Calculated properties

- Cs2MgCrH6 (No. 164): DFT-LDA largest local spin magnetic moment μ_spin 1.888 μ_B
- HFeO2 (P1): r²SCAN+rVV10 largest local spin magnetic moment μ_spin 3.944 μ_B [experiment: HFeO2 (α (goethite), Pnma): ordered moment 4 μB (for Fe)]
- Ruddlesden-Popper Sr3Fe2O6: HSE06 hybrid DFT (remark: not the ground state) largest local spin magnetic moment μ_spin 4.000 μ_B
- CaHe2ZrF6 (No. 225), neutral point defect Va_Zr, 40-atom simulation cell: r2SCAN meta-GGA (remark: doubtful: the cell's symmetry or starting geometry may have kept it from a lower structure) largest local spin magnetic moment μ_spin 0.670 μ_B
- sodium nickel oxide (100) surface (No. 59), 4.2 Å thin film: HSE12 largest local spin magnetic moment μ_spin 1.664 μ_B
- MnPdTe4, slab model of the (010) surface, ~8 Å thick ({11-20} of the parent hexagonal lattice): HSE06 hybrid DFT largest local spin magnetic moment μ_spin 4.126 μ_B
- Rb2N3I (No. 127), point defect Se_I, substitution level 1/8: HSE06 hybrid DFT (remark: doubtful) largest local spin magnetic moment μ_spin 0.863 μ_B
- B1 neodymium phosphide (001) surface, 5.8 Å thin film: GGA-PBEsol largest local spin magnetic moment μ_spin 3.044 μ_B
- Sr3CuPtO6 (No. 15): optPBE-vdW (remark: not the ground state) largest local spin magnetic moment μ_spin 0.539 μ_B
- ScInCrF6 (100) surface (No. 5), 8.7 Å thin film: r2SCAN meta-GGA largest local spin magnetic moment μ_spin 3.187 μ_B
- zircon-type ytterbium orthovanadate (100) surface, 10.5 Å thin film: GGA-PBEsol (remark: 4f levels left out; 4f moments left out) largest local spin magnetic moment μ_spin 0.000 μ_B
- plutonium triiodide (No. 63), freestanding sheet, 1L nanosheet: LDA+U largest local spin magnetic moment μ_spin 4.896 μ_B
- Na2MnSnBr6 (No. 146): rVV10 largest local spin magnetic moment μ_spin 4.380 μ_B
- Ba2MnO3 (No. 15): r²SCAN+rVV10 (remark: not the ground state) largest local spin magnetic moment μ_spin 3.989 μ_B
- MnPtTe4 (No. 10): HSE06 hybrid DFT largest local spin magnetic moment μ_spin 3.809 μ_B
- Ga14PbAl10N25 (P1): r2SCAN meta-GGA largest local spin magnetic moment μ_spin 0.192 μ_B